Simulation summary

polar tetragonal (P4mm) PbZr0.5Ti0.5O3(001) slab between the (001) faces of two short-circuited aluminum electrodes, 16 cation planes thick, ending in (Zr,Ti)O2 below and PbO above, ordered alloy, fcc Al strained to fit the film, abrupt single-domain model, polarized away from the top interface, planes counted from the interface that the polarization points away from; r2SCAN+rVV10 (remark: not checked against measurements); out-of-plane polar cation–anion displacement in cation layer 1: 0.62 Å; out-of-plane polar cation–anion displacement in cation layer 2: 0.33 Å; out-of-plane polar cation–anion displacement in cation layer 3: 0.45 Å; out-of-plane polar cation–anion displacement in cation layer 4: 0.34 Å; out-of-plane polar cation–anion displacement in cation layer 5: 0.46 Å; out-of-plane polar cation–anion displacement in cation layer 6: 0.34 Å
polar tetragonal (P4mm) BaTiO3(001) slab between the (001) faces of two short-circuited chromium electrodes, 17 cation planes thick, ending in BaO, bcc Cr strained to fit the film, started as one domain, polarity named as it started, planes counted from the interface that the polarization points away from; r2SCAN+rVV10 (remark: not checked against measurements; the film split into two opposed domains, so its polarization and field are only means); out-of-plane polar cation–anion displacement in cation layer 1: 0.57 Å; out-of-plane polar cation–anion displacement in cation layer 2: 0.25 Å; out-of-plane polar cation–anion displacement in cation layer 3: 0.19 Å; out-of-plane polar cation–anion displacement in cation layer 4: 0.18 Å; out-of-plane polar cation–anion displacement in cation layer 5: 0.13 Å; out-of-plane polar cation–anion displacement in cation layer 6: 0.14 Å
wurtzite AlN(0001) thin film sandwiched between IrAl(110) electrodes under short-circuit conditions, 8 cation planes thick, CsCl-type IrAl strained to fit the film, abrupt single-domain model, polarized from bottom to top, with one N vacancy in the outermost layer at the top interface, one per 83 Å², neutral cell, planes counted from the interface that the polarization points away from; r2SCAN+rVV10 (remark: not checked against measurements; the electrode is strained by up to 5.8%); out-of-plane polar cation–anion displacement in cation layer 1: 0.57 Å; out-of-plane polar cation–anion displacement in cation layer 2: 0.58 Å; out-of-plane polar cation–anion displacement in cation layer 3: 0.59 Å; out-of-plane polar cation–anion displacement in cation layer 4: 0.59 Å; out-of-plane polar cation–anion displacement in cation layer 5: 0.58 Å; out-of-plane polar cation–anion displacement in cation layer 6: 0.59 Å